Computed values

tetragonal BaPdGa6 in P4/mmm, (001) biaxial strain, ε = -1%; TM (remark: doubtful); density of states within about 0.2 eV of the Fermi level 0.335 states/eV per atom
orthorhombic Ta2Nb3Ag in Cmmm; r2SCAN meta-GGA; density of states within about 0.2 eV of the Fermi level 1.011 states/eV per atom; shear modulus (Hill average) 50.93 GPa; Young's modulus (Hill average) 139.4 GPa; Poisson's ratio (Hill average) 0.368; longitudinal speed of sound in a polycrystal 4.590 km/s; transverse speed of sound in a polycrystal 2.095 km/s
monoclinic Mo2VTe6 in C2/m; DFT-LDA; density of states within about 0.2 eV of the Fermi level 0.677 states/eV per atom; spin polarisation near the Fermi level 24.94 %; largest spin moment on one atom 1.227 μB
monoclinic ordered CaAuGa1.5Al0.5 in Cm, uniaxially strained by +3.6% along [100]; optB88-vdW; density of states within about 0.2 eV of the Fermi level 0.295 states/eV per atom